First-principles data

Task: estimate the DFT-r2SCAN result for an O atom (bonded to 2 In and 2 Ga; 3.97 Å from the defect) at an O vacancy (charge +2; the missing O was bonded to 2 In and 1 Zn; nearest metals Zn at 2.1 Å, In at 2.2 Å, In at 2.4 Å, Ga at 3.1 Å and Ga at 3.4 Å) in amorphous form of InGaZnO₄ (remark: not checked against measurements; a learned potential made the glass; without the cell's charged background, about 0.2 eV higher per unit of positive charge; with the core hole its sign may differ).
Answer: O 1s BE shift (initial state only) vs. mean O BE of the defect-free film -0.07 eV and initial-state oxygen 1s core-electron binding energy minus that of the same atom without the defect 0.01 eV